Simulation summary

[r2SCAN+SOC] AuGa3 (space group #223), under an applied pressure of 10 GPa: volume = 15.9 Å³ per atom